Simulation summary

Crystal	Space group	System	measured	Functional	Remark	Result
Ruddlesden-Popper-type Sr3Ti2O7 with barium substituting for 1 of the strontium atoms in 2 formula units	-	stress-free, space group Cmmm	-	PBEsol	not checked against measurements	lowest zone-centre optical mode frequency (24-atom cell, LO–TO splitting neglected) 77 cm-1; ω_max(Γ) (optical modes, 24-atom cell, no LO-TO splitting) 790 cm-1
NiSi2	Fm-3m	(221) surface, outer planes as cut: Si2/Ni/Si2/Ni at depths of 0.0/0.5/0.9/1.4 Å	NiSi2 (Fm-3m): work function = 5.03 eV	r2SCAN+rVV10//rev-vdW-DF2	not checked against measurements	electron work function 5.03 eV
elementary step CNH* + * → CN* + H* on Ni(111)	-	-	-	harmonic transition-state theory on RPBE//rev-vdW-DF2	-	log10 of the forward rate constant in s⁻¹ at 200 °C 1.7; log10 of the forward rate constant in s⁻¹ at 300 °C 3.6; log10 of the forward rate constant in s⁻¹ at 400 °C 5.0; log₁₀(k_−1/s⁻¹), reverse step, per site with θ = 1 for each reacting adsorbate, T = 300 °C 6.3
Al3Zr2	Fdd2	r2SCAN-relaxed structure, c < a < b	-	LAK + Boltzmann transport with a constant relaxation time	the same calculation in r2SCAN missed its lab check on Hall coefficients for a constant mean free path; so anisotropic that a polycrystal's value can lie far from the mean	ordinary low-field Hall coefficient RH for B ∥ a at 295 K (negative for electrons) 3.59 ×10⁻¹⁰ m³/C; ordinary low-field Hall coefficient RH for B ∥ b at 295 K (negative for electrons) 3.03 ×10⁻¹⁰ m³/C; 295 K low-field ordinary Hall coefficient (B along c, electrons negative, holes positive) 4.96 ×10⁻¹⁰ m³/C; ordinary RH at 295 K (low-field limit, directional average, negative if electron-like) 3.86 ×10⁻¹⁰ m³/C
fifth intermediate in the aqueous cleavage of the Si-N bond of Si(OSiH3)2(NH2)-NHSiH3 (a cluster model of silicon oxynitride) by water (helped by H3PO4)	-	3 further explicit waters, etchant at 1 mol/L, associative path; at this point: adduct	-	B3LYP-D4/C-PCM	-	Si–N(leaving group) distance 1.976 Å
gas-phase ion-pair production with cation rearrangement (e⁻ + MoH2F4 → MoH2F3⁺ + F⁻ + e⁻)	-	-	-	CCSD(T)//ωB97X-D3(BJ)	not checked against measurements	thermochemical threshold at 0 K 9.18 eV
amorphous TiO2 with 4.1 OH per nm²	-	reaction O-H* + TiCl4 → O-TiCl3* + HCl at a full inhibitor layer of butanethiol (bound by BuSH + OH* → C4H9S* + H2O; 2.7 per nm²), 1.46 nm² cell	-	r2SCAN+rVV10	not checked against measurements; one patch of a glass that a learned potential made; the separated products may be too high	overall reaction energy, separated reactants to separated products -0.51 eV
surface step CHCHCHCHCHC* + O* → CCHCHCHCHC* + OH* on the (111) face of rhodium	-	-	-	RPBE//rev-vdW-DF2	not checked against measurements	ΔrE for separately adsorbed species 0.09 eV
Si0.5Ge0.5(100)-(2×1) slab with one H adsorbed on each atom of the surface dimers	-	reaction Ge-H* + SiH2Cl2 → Ge-Cl* + SiH3Cl, supercell area of 1.22 nm²	-	ωB97M-V//r2SCAN+rVV10	r2SCAN+rVV10 missed its lab check on barriers; one random arrangement of the alloy	surface reaction barrier starting from the adsorbed state 1.53 eV; transition-state energy relative to the separated reactants 1.14 eV
amorphous Ga-Zn oxide (Ga:Zn = 5:1)	-	O atom (bonded to 2 Ga and 2 Zn; 3.51 Å from the defect) at an O vacancy (charge +2; the missing O was bonded to 3 Ga; nearest metals Ga at 2.3 Å, Ga at 2.3 Å, Ga at 2.6 Å, Ga at 2.8 Å and Ga at 3.5 Å)	-	r2SCAN	such values missed their lab check; a learned potential made the glass	¹⁷O quadrupole coupling C_Q (eQV_zz/h) 3.70 MHz; EFG tensor asymmetry 0.40
methylated amorphous SiO2 (a model of SiOCH), with 2.8 Si-CH3 and 1.4 OH per nm²	-	reaction O-H* + Ru(cymene)(chd) → O-Ru(cymene)(chd·H)* (Ru(cymene)(chd) = (1,3-cyclohexadiene)(p-cymene)ruthenium), 1.45 nm² cell, gas at 10 Pa	-	transition-state theory on r2SCAN+rVV10	this method missed its lab check on sticking probabilities; a lower path may exist; one patch of a glass that a learned potential made; the slab may have a lower form	activation energy for reaction out of the adsorbed state from the Arrhenius equation at 250 °C 0.92 eV; log10 of the frequency factor for reaction of the adsorbed molecule in s⁻¹ at 250 °C 12.0; lg(k/s⁻¹) for the reaction starting from the adsorbed state, 250 °C 3.1; log10 of the rate constant of the reverse reaction in s⁻¹ at 250 °C 6.8; log10(forward TOF / s⁻¹) at 250 °C, without the back reaction -4.1
tetragonal P42/nmc ZrO2 with La and Nb substituting 6.25% and 6.25% of the cations, respectively	-	fully relaxed Zr28La2Nb2O64 supercell, one special quasi-random structure	-	r2SCAN+rVV10	this method missed its lab check	energy difference from the polar Pca2_1 phase, E − E(Pca2_1) 1.3 meV per formula unit
bare Mo(110) slab	-	tricarbonyl(cycloheptatriene)molybdenum adsorbed on a full inhibitor layer of butylphosphonic acid (bound by BuPO3H2 → PC4H10O3* + ½ H2; 5.9 per nm²), less one molecule per cell,, supercell area of 1.54 nm²	-	rev-vdW-DF2//r2SCAN+rVV10	not checked against measurements; the reference layer relaxed to a lower form	molecular adsorption energy (negative if bound) -0.51 eV
Pt3Zr5	P6_3/mcm	structure optimized with r2SCAN	-	LAK + Boltzmann transport with a constant mean free path	the same calculation in r2SCAN missed its lab check; may not be converged; so anisotropic that a polycrystal's value can lie far from the mean	ordinary low-field Hall coefficient RH for B ∥ a at 295 K (negative for electrons) 2.29 ×10⁻¹⁰ m³/C; 295 K low-field ordinary Hall coefficient (B along c, electrons negative, holes positive) 6.01 ×10⁻¹⁰ m³/C; ordinary RH at 295 K (low-field limit, directional average, negative if electron-like) 3.53 ×10⁻¹⁰ m³/C
fluorosilicate glass (SiOF) with 7% F (modelled as Si36F8O68)	-	one triplet O2 molecule, at one cell's bottleneck, in a ring of 7 Si and 7 O atoms, centred 2.06 Å from the nearest atom of the undisturbed glass, closest contact O to O 2.57 Å	-	transition-state theory on r2SCAN+rVV10	not checked against measurements; the glass is a bond-switching model; the search can miss sites where the gas takes an electron or reacts; uncertain by an order of magnitude or more; a real film may be far more permeable	base-10 logarithm of the gas permeability of that cell in mol/(m·s·Pa) at 25 °C in the dilute limit -22.1; base-10 logarithm of the gas permeability of that cell in mol/(m·s·Pa) at 200 °C in the dilute limit -19.5; base-10 logarithm of the gas permeability of that cell in mol/(m·s·Pa) at 400 °C in the dilute limit -18.2; base-10 logarithm of the gas permeability of that cell in mol/(m·s·Pa) at 900 °C in the dilute limit -16.7
cristobalite-like GeSe2	I-42d	Fe replacing Ge (Fe_Ge), at the chemical-potential limit giving the lowest formation energy, Δμ(Fe) = -0.64 eV, Δμ(Ge) = -0.53 eV (elemental references)	-	r2SCAN+rVV10 with HSE06 band edges	an unsure finite-size correction; not checked against measurements	formation energy in the -4 charge state with the Fermi level at the valence band maximum 9.38 eV
gaseous As(OMe)3	-	name: trimethoxyarsine	-	binary-encounter-Bethe (BEB) theory on Hartree-Fock orbitals with an ωB97M-V threshold	not checked against measurements	total electron ionization cross section at 10 eV 0.0452 Å²; total electron ionization cross section at 12 eV 0.308 Å²; total electron ionization cross section at 15 eV 1.39 Å²; total electron ionization cross section at 20 eV 4.26 Å²; total electron ionization cross section at 30 eV 9.33 Å²; total electron ionization cross section at 50 eV 14.1 Å²
isolated neutral Be–Sn diatomic system	-	lowest-energy state found, separate α and β spatial orbitals	-	scalar-relativistic r2SCAN	-	Nα − Nβ at R = 1.5 Å 2; Nα − Nβ at R = 1.6 Å 2; Nα − Nβ at R = 1.8 Å 2; Nα − Nβ at R = 2 Å 2; Nα − Nβ at R = 2.2 Å 2
BaTiO3 in its perovskite form	-	fully relaxed, space group R3m	-	PBEsol	not checked against measurements	lowest zone-centre optical mode frequency (20-atom cell, LO–TO splitting neglected) 100 cm-1; ω_max(Γ) (optical modes, 20-atom cell, no LO-TO splitting) 768 cm-1
alpha-Al2O3	-	Hf replacing Al (Hf_Al), total magnetic moment 1 μB for q = 0 and 0 μB for q = -1	-	DD-r2SCAN	-	acceptor ionization energy (0/−) 8.71 eV; acceptor level (0/−) below Ec 1.44 eV
reaction Ni(acac)2* → Ni(CH3C(O)CC(CH3)O)(acac)* + H* on Al/Ni-terminated NiAl(110) precovered with 21.9 Ni per nm²	-	1.64 nm² cell, acac: acetylacetonate	-	harmonic transition-state theory on r2SCAN+rVV10//rev-vdW-DF2	the same calculation in rev-vdW-DF2 missed its lab check on clean surfaces' barriers; the surface itself rearranges; may include the slab's own magnetism; the program warned about an electronic state; may be too fast, as any rise to the separated fragments isn't counted	log10 γ at 300 °C, γ = reaction probability per gas-surface collision 0.0
bixbyite In2O3	Ia-3	C replacing O paired with C replacing O (C_O–C_O), charge +4, C1 symmetry, local vibrational mode: the 5th highest of 6 found about its light atoms, shared by the defect's C and C	-	r2SCAN	further local modes may be missing	kinetic energy distribution (KED) fraction of the mode for the defect C nearest O 0.41; fractional contribution to the mode's kinetic energy from the defect's carbon atom nearest to carbon 0.39; kinetic energy distribution (KED) fraction for the more strongly contributing of 2 O atoms located 1.34 Å from the defect C 0.10; proportion of the vibrational mode's kinetic energy carried by an O neighbour 1.34 Å away from the C of the defect (lesser share of 2 such neighbours) 0.08; angle between ⟨111⟩ and the displacement of the defect C atom closest to O 7 degrees
gas-phase dissociation RuEt(CO)⁺ (rearranged) → Ru(CO)⁺ + C2H5	-	-	-	ωB97M-V//ωB97X-D3(BJ)	not checked against measurements; a ground state's spin is unsure	ΔE_diss(0 K) 2.87 eV
Al8CaCu4	I4/mmm	structure optimized with r2SCAN	-	PBEsol	-	specific Sharvin conductance, (001) plane 0.390 ×10¹⁵ S/m²; specific Sharvin conductance, (100) plane 0.393 ×10¹⁵ S/m²; specific Sharvin conductance, (110) plane 0.431 ×10¹⁵ S/m²; specific Sharvin conductance, (101) plane 0.403 ×10¹⁵ S/m²; specific Sharvin conductance, (111) plane 0.418 ×10¹⁵ S/m²